First-principles data

Formula  Method  Remark  Standard deviation σ of the (0/-2) transition energy level over sites adjoining voids [eV]  Standard deviation σ of the (0/-1) transition energy level over sites adjoining voids [eV]
interstitially incorporated O$_2$ molecule in amorphous indium-zinc oxide (In:Zn molar ratio of 1:5)  DD-PBE0  a learned potential made the glass; not checked against measurements, and a related check on crystals missed  0.25  0.28